With DFT (r2SCAN), we obtain for Ge2 Ni2 Sr1 (No. 139) a shear modulus of 40 GPa and a Young's modulus of 100 GPa. With r2SCAN+U, we obtain for Cs2 F5 Mn1 (No. 123) a shear modulus of 13 GPa and a Young's modulus of 33 GPa. Calculations on Hg1 Te4 Zn3 (No. 215) with r2SCAN+rVV10 yield a shear modulus of 21 GPa and a Young's modulus of 55 GPa. Calculations on Ag2 Bi2 La1 (No. 63) with DFT (r2SCAN) yield a shear modulus of 27 GPa and a Young's modulus of 72 GPa. With DFT (r2SCAN), we obtain for S1 Sb4 Sc5 (No. 87) a shear modulus of 46 GPa and a Young's modulus of 114 GPa. Calculations on Hg1 S1 Sn1 (No. 11) with r2SCAN+rVV10 yield a shear modulus of 8 GPa and a Young's modulus of 20 GPa. With DFT (PBEsol), we obtain for ScCo2Ga3 (P6/mmm) a shear modulus of 61 GPa and a Young's modulus of 161 GPa. Calculations on Br6 Li2 Re1 (No. 148) with r2SCAN+rVV10 yield a shear modulus of 11 GPa and a Young's modulus of 27 GPa. Calculations on O7 Ru2 Sr3 (No. 36) with DFT (r2SCAN) yield a shear modulus of 63 GPa and a Young's modulus of 165 GPa. Calculations on Li2MgPb (Fm-3m) with DFT (PBEsol) yield a shear modulus of 21 GPa and a Young's modulus of 51 GPa. With DFT (r2SCAN), we obtain for Dy2 Ir2 Sn1 (No. 127) a shear modulus of 39 GPa and a Young's modulus of 106 GPa. Calculations on glaserite-type K3ScV2O8 with DFT (r2SCAN) yield a shear modulus of 34 GPa and a Young's modulus of 84 GPa. With r2SCAN+rVV10, we obtain for Cs2 Se3 Sn1 (No. 12) a shear modulus of 5 GPa and a Young's modulus of 14 GPa. Calculations on B2 Ga2 O7 Sr1 (No. 63) with DFT (r2SCAN) yield a shear modulus of 39 GPa and a Young's modulus of 103 GPa. With r2SCAN+rVV10, we obtain for La2Sn2O7 (C2/m) a shear modulus of 18 GPa and a Young's modulus of 50 GPa. Calculations on Ag17 As1 Pt9 (No. 160) with DFT (PBEsol) yield a shear modulus of 48 GPa and a Young's modulus of 130 GPa. Calculations on B4 Co3 Mn1 (No. 11) with DFT (r2SCAN) yield a shear modulus of 157 GPa and a Young's modulus of 398 GPa. Calculations on monoclinic NiWO4 with DFT (r2SCAN) yield a shear modulus of 75 GPa and a Young's modulus of 196 GPa. With r2SCAN+U, we obtain for Al7 Mo1 O32 W8 (No. 8) a shear modulus of 113 GPa and a Young's modulus of 292 GPa. Calculations on Ge1 Ta24 W7 (No. 225) with DFT (r2SCAN) yield a shear modulus of 67 GPa and a Young's modulus of 182 GPa. With DFT (r2SCAN), we obtain for kesterite-type Ag2ZnGeS4 a shear modulus of 19 GPa and a Young's modulus of 51 GPa. With r2SCAN+rVV10, we obtain for Cu2 In1 Te3 (No. 9) a shear modulus of 17 GPa and a Young's modulus of 46 GPa. With DFT (r2SCAN), we obtain for Cu1 Ga2 Ru1 (No. 225) a shear modulus of 28 GPa and a Young's modulus of 79 GPa. Calculations on Nb5 P4 Pd4 (No. 87) with DFT (PBEsol) yield a shear modulus of 84 GPa and a Young's modulus of 224 GPa. With DFT (r2SCAN), we obtain for La2Pd6B (R-3m) a shear modulus of 30 GPa and a Young's modulus of 83 GPa. Calculations on K2Ge2O5 (C2/c) with r2SCAN+rVV10 yield a shear modulus of 15 GPa and a Young's modulus of 37 GPa. Calculations on Mn5 O8 (No. 12) with r2SCAN+U yield a shear modulus of 60 GPa and a Young's modulus of 161 GPa. With DFT (PBEsol), we obtain for La5InSe4 (I4/m) a shear modulus of 33 GPa and a Young's modulus of 85 GPa. Calculations on Ba4 P3 (No. 55) with r2SCAN+rVV10 yield a shear modulus of 18 GPa and a Young's modulus of 45 GPa. With r2SCAN+U, we obtain for Ca1 F5 Mn1 (No. 15) a shear modulus of 26 GPa and a Young's modulus of 69 GPa. Calculations on Bi1 Pt2 Sb1 (No. 187) with DFT (r2SCAN) yield a shear modulus of 30 GPa and a Young's modulus of 84 GPa. Calculations on Ag8 F28 Ga4 Mg3 Nb1 (No. 1) with DFT (r2SCAN) yield a shear modulus of 25 GPa and a Young's modulus of 65 GPa.